* a-SiO2 functionalized with OH at 4.1 groups/nm², O atom (in a molecule with no bond to the surface; bonded to C; accepting 2 H bonds from O) of intact adsorbed acetic acid, θ = 0.69 nm⁻²: r²SCAN on r²SCAN+rVV10 geometries (remark: one small patch, and a learned potential made the glass; the surface is metastable, as it has a lower form) ground-state q_Bader(O) -1.24 e, O Bader charge (core-hole state, incl. hole charge) -0.70 e, increase in the adsorbate's Bader electron population with the core hole (an overestimate of the charge transfer) 0.10